With r2SCAN meta-GGA, we obtain for monoclinic Li4CrSi5N10 (No. 8) a bulk modulus B of 152 GPa.
Calculations on orthorhombic Y2Mn2O5 (No. 55) with r2SCAN+U yield a calculated density of 5.39 g/cm^3 and an energy relative to competing phases of 95 meV/atom.
Calculations on hexagonal ScCoGe (No. 189) with r2SCAN meta-GGA yield a heat of formation of -0.67 eV per atom.
Calculations on trigonal Ba2La4Al3Ti2WO18 (No. 147) with HSE06 hybrid DFT yield a maximum atomic magnetic moment μ_max of 1.09 Bohr magnetons, a μ_0M_s of 0.00 T and an energy change from FM to the most stable non-FM ordering of -111 meV per magnetic atom.
With r2SCAN+rVV10, we obtain for Ga4SnSb2Se (I-42m) a net magnetization of 0.00 μ_B/atom.
Calculations on cubic NbFeSn (No. 216) (j: 0.4, double counting: fixed, bands: pbesol, kelvin: 600) with PBEsol+DMFT at 600 K with J = 0.4 eV and a fixed double counting, paramagnetic yield a DMFT gap in the paramagnetic phase of 0.0 eV, a ratio of the DMFT effective mass to the band mass of 1.54, a Sommerfeld coefficient γ per formula unit from DMFT of 19.1 mJ/(mol K²), a largest long-lived local moment along one axis in paramagnetic DMFT of 0.57 Bohr magnetons and a largest single-axis instantaneous local moment from dynamical mean-field theory of 1.72 Bohr magnetons.
Calculations on monoclinic Ti5W (No. 12) with DFT-LDA yield a net magnetization of 0.00 μ_B/atom.
With r2SCAN+rVV10, we obtain for trigonal CuCoCr2Te6 (No. 156) a heat of formation of -0.30 eV per atom.